Ag₄SSe (Amm2), neutral Ag antisite on the Se site, 24-atom supercell
functional: rSCAN
remark: doubtful
net magnetic moment of the simulation cell (spin only): 0.406 Bohr magnetons
maximum local spin moment: 0.028 Bohr magnetons

MnTe (P6₃/mmc), I on the Te site, site fraction 1/16
functional: LDA
remark: doubtful
net magnetic moment of the simulation cell (spin only): 39.8 Bohr magnetons
maximum local spin moment: 2.892 Bohr magnetons

Al₂Ga₂AsPSb₂ (Pm), neutral Al vacancy (next to 1 As and 3 Sb), 32-atom supercell
functional: rSCAN
remark: doubtful
net magnetic moment of the simulation cell (spin only): 0.333 Bohr magnetons
maximum local spin moment: 0.036 Bohr magnetons

W₃MoSe₈ (Imm2), In on the W site (site 2 of 2), site fraction 1/6
functional: optB88-vdW
remark: doubtful
net magnetic moment of the simulation cell (spin only): 0.348 Bohr magnetons
maximum local spin moment: 0.075 Bohr magnetons

In₂AlN₃ (P3m1), Pb on the Al site (site 2 of 2), site fraction 1/6
functional: PBEsol
remark: doubtful: the moment doesn't fit the electron count, so bands are partly filled on this k-mesh
net magnetic moment of the simulation cell (spin only): 0.877 Bohr magnetons
maximum local spin moment: 0.139 Bohr magnetons

Si₂GeN₄ (P2₁/m), S on the N site (site 4 of 4), site fraction 1/16
functional: PBE+D3(BJ)
net magnetic moment of the simulation cell (spin only): 1 Bohr magnetons
maximum local spin moment: 0.668 Bohr magnetons

Na3OCl (Pm-3m), neutral Na vacancy, 35-atom cell
functional: PBEsol+D3(BJ)
net magnetic moment of the simulation cell (spin only): 0.997 Bohr magnetons
maximum local spin moment: 0.279 Bohr magnetons

Al₃As₂Sb (I-4m2), neutral Al antisite on the Sb site, 30-atom supercell
functional: r2SCAN
net magnetic moment of the simulation cell (spin only): 1.998 Bohr magnetons
maximum local spin moment: 0.163 Bohr magnetons

rock-salt MgSe (Fm-3m), As on the Se site, site fraction 1/27
functional: PBE+D3
net magnetic moment of the simulation cell (spin only): 0.997 Bohr magnetons
maximum local spin moment: 0.417 Bohr magnetons

pyrargyrite (Ag₃SbS₃) (R3c), Sn on the Sb site, site fraction 1/6
functional: r2SCAN
remark: doubtful
net magnetic moment of the simulation cell (spin only): 0.451 Bohr magnetons
maximum local spin moment: 0.049 Bohr magnetons

Al₅GaN₆ (P31m), Cd on the Al site (site 2 of 2), doped with 20% cadmium
functional: r2SCAN+rVV10
remark: doubtful
net magnetic moment of the simulation cell (spin only): 1 Bohr magnetons

CoAl2O4 (Fd-3m), Mn substituting for Co, 1 in 4
functional: vdW-DF
net magnetic moment of the simulation cell (spin only): 2 Bohr magnetons
maximum local spin moment: 4.464 Bohr magnetons

SnSi₅C₆ (Cm), neutral C vacancy (site 5 of 6), 24-atom supercell
functional: PBEsol
remark: doubtful
net magnetic moment of the simulation cell (spin only): 0.179 Bohr magnetons
maximum local spin moment: 0.032 Bohr magnetons

Ga₂Al₃Sb₅ (Cm), neutral Al vacancy (site 2 of 3), 30-atom supercell
functional: PBE
remark: doubtful: the moment doesn't fit the electron count, so bands are partly filled on this k-mesh
net magnetic moment of the simulation cell (spin only): 0.533 Bohr magnetons
maximum local spin moment: 0.045 Bohr magnetons

SnGe₂SiO₈ (C2), Bi on the Ge site, site fraction 1/4
functional: PBEsol
net magnetic moment of the simulation cell (spin only): 1 Bohr magnetons
maximum local spin moment: 0.245 Bohr magnetons

In₂Ga₄As₅Sb (P3m1), neutral In vacancy (next to 4 As), 36-atom supercell
functional: MS2
remark: doubtful: the moment doesn't fit the electron count, so bands are partly filled on this k-mesh
net magnetic moment of the simulation cell (spin only): 0.776 Bohr magnetons
maximum local spin moment: 0.174 Bohr magnetons